Simulation summary

calcium nickel manganese oxide Ca2Ni3Mn2O12 (space group No. 2) by r2SCAN+U -> total magnetic moment per atom 0.00 Bohr magnetons per atom
VO (space group C2/m) by r2SCAN+U -> ΔH_f -2.10 eV atom⁻¹; vs observed: VO (face-centred cubic, Fm-3m): formation enthalpy = -431.8 kJ/mol, or -2.238 eV/atom (298 K)